In2B4PSb5 [P3m1]
functional: rev-vdW-DF2
average volume per atom: 21.7 Å³ per atom

In2S2Te [Immm, #71]
functional: DFT-PBEsol
elastic-constant Debye temperature TD: 212.6 K

O6Sr2TaZr [Fm-3m, #225], under uniaxial strain of -1.5% in the [110] direction
functional: HSE12s
computed bandgap: 0.00 eV

Br2Cl2Ge [C2/c, #15], at 3 GPa
functional: HSE06+D3
distance from chlorine to the furthest atom in its first coordination sphere: 2.113 Å
volume strain εV: -25.14 %

Cl4CsCu2Tl [I222, #23]
functional: PET-MAD-S 1.6+D3(BJ) (machine-learned potential)
lowest zone-centre optic mode frequency (negative when imaginary): 23.08 cm-1

Al2Ir3Nb [P4/mmm, #123]
functional: PET-MAD-S 1.6 (machine-learned potential)
bulk modulus B0: 222 GPa

AlHf3 [Pm-3n, #223]
functional: DFT-HSE06
average volume per atom: 20.8 Å³ per atom

C10H18 [P21/c, #14], at 1.5 GPa
functional: DD-r²SCANH
computed minimum direct band gap: 9.679 eV